Computed values

Compound; System; Method; Remark; Result
the reaction Rh(Me-amd)(CO)2* → Rh(CH3NC(CH3)NCH2)(CO)2* + H* on Rh(111) precovered with 10.2 H per nm²; 1.57 nm² cell, Me-amd: N,N'-dimethylacetamidinate; harmonic transition-state theory on rev-vdW-DF2; "this method missed its lab check on clean surfaces' barriers; may be too fast, as any rise to the separated fragments isn't counted"; log₁₀ of the reaction probability per gas-surface collision at 300 °C, without blocking by the layer 0.0
CH3CH2I* → CH2CH2I* + H* on Ru(0001) at an hfac precoverage of 1.3 nm⁻²; 1.59 nm² cell, hfac: hexafluoroacetylacetonate; harmonic transition-state theory on RPBE//rev-vdW-DF2; "any barrier to entering the layer is left out; may be too fast, as any rise to the separated fragments isn't counted; a reactant or product has no intact minimum; further bonds break past the saddle"; log₁₀ of the reaction probability per gas-surface collision at 300 °C, without blocking by the layer -0.3
reaction Ir(hfac)(CO)2* → Ir(hfac)(CO)* + CO* on Ir(211) precovered with 7.7 NH per nm²; 1.82 nm² cell, hfac: hexafluoroacetylacetonate; harmonic transition-state theory on optB88-vdW//rev-vdW-DF2; "the same calculation in rev-vdW-DF2 missed its lab check on clean surfaces' barriers; may be too fast, as any rise to the separated fragments isn't counted"; log₁₀ of the reaction probability per gas-surface collision at 300 °C, without blocking by the layer 0.0
MoF5* → MoF4* + F* on Mo(110) precovered with 14.3 Al/nm²; 1.12 nm² cell; harmonic transition-state theory on r²SCAN+rVV10//rev-vdW-DF2; "the same calculation in rev-vdW-DF2 missed its lab check on clean surfaces' barriers; may be too fast, as any rise to the separated fragments isn't counted"; log10 of the reactive uptake coefficient per gas-surface collision at T = 300 °C 0.0